MoTaV2Si4 (space group Pmm2); DFT (PBEsol); elastic Debye temperature θ_D 381.9 K
InAlCu4Sc6 (space group I4/mmm); hybrid DFT (HSE06); elastic Debye temperature θ_D 389.3 K